First-principles data

With DFT-HSE06, we obtain for a (11-1)-oriented surface of NaO6Si2V (C2/c, #15) (outermost layer NaO, subsurface Si, from the bulk band edges) an electron affinity of 3.20 eV. Calculations on the C_O defect in rutile germanium oxide (P42/mnm, #136) with r²SCAN with HSE06 band edges (remark: further charges may be stable) yield a zero phonon line (hole capture at charge -1) of 2.20 eV, a relaxation energy (hole capture at charge -1) of 0.81 eV, a mean phonon energy (hole capture at charge -1) of 70 meV, a lower bound on the Huang Rhys factor (hole capture at charge -1) of 11.4, a classical barrier to nonradiative capture (hole capture at charge -1) of 0.60 eV and an emission peak if radiative (hole capture at charge -1) of 1.40 eV. With DFT-r2SCAN, we obtain for O migration by the interstitial mechanism in Co (P63/mmc) (hcp) (remark: In r2SCAN this host's supercell distorts by itself, as its close-packed layers shift by about 0.02 Å into pairs, which gains about 0.3 eV) a migration barrier (within the (0 0 1) plane) of 0.98 eV and a upper bound on the migration barrier (in all three dimensions) of 0.98 eV. Calculations on the v_Se defect in Se3SrTe (Pnma, #62) (4c position, (x, y, z) = (0.47, 0.25, 0.12), growth chemical potentials minimizing the defect's E_form) with r²SCAN+rVV10 with HSE06 band edges (remark: further charges may be stable) yield a formation energy with Fermi level at valence band top (charge +2) of 0.37 eV and a formation energy with Fermi level at valence band top (charge 0) of 0.69 eV. Calculations on Tb on Ti's site in Tb2Ti2O5S2 (I4/mmm) with DFT-HSE06 (remark: 4f levels left out) yield a transition level above valence band (0/-1) of 0.00 eV and a transition level below conduction band (0/-1) of 1.89 eV. With DFT-r2SCAN, we obtain for a (110)-oriented surface of Al2La5Ru3 (I213, #199) (outermost layer half a layer of LaRu, subsurface La) an outer atoms move out from slab middle (La) of 0.04 Å and an outer atoms move out from slab middle (Ru) of -0.66 Å. With r²SCAN+rVV10, we obtain for a (0001)-oriented surface of Bi2SbSe3 (P-3m1, #164) (outermost layer Se, subsurface Bi, Se, Bi, Se and Sb) a surface energy of 0.15 J/m2. Calculations on a (100)-oriented surface of HMoO9S2 (P21/c, #14) (outermost layer O, subsurface O and S, from the bulk band edges) with r²SCAN+U+rVV10 yield an ionization energy of 8.67 eV. With DFT-r2SCAN, we obtain for a (110)-oriented surface of O8Ti3Zn2 (C2/m, #12) (outermost layer O, subsurface O and Zn, from the bulk band edges) an ionization energy of 6.95 eV. With DFT-HSE06, we obtain for the (1-10) surface of SrRuF6 (P-1) (ending in F over F and F, from the bulk band edges) an ionization energy of 8.61 eV. Calculations on F on O's site in ZrSi2O6 (C2/c) (site 8f at 0.14 0.26 0.21, in the growth that favours it most) with r²SCAN with HSE06 band edges (remark: further charges may be stable) yield a formation energy with Fermi level at valence band top (charge +1) of -3.65 eV, a formation energy with Fermi level at valence band top (charge 0) of 0.97 eV and a formation energy with Fermi level at valence band top (charge -1) of 7.32 eV. Calculations on tin(II) methylphosphonate (CH3O3PSn) (P21/c, #14) with r²SCAN+rVV10 yield a layer thickness between outermost nuclei of 6.68 Å, a layer spacing in the crystal of 7.54 Å and a shortest contact between layers of 2.46 Å.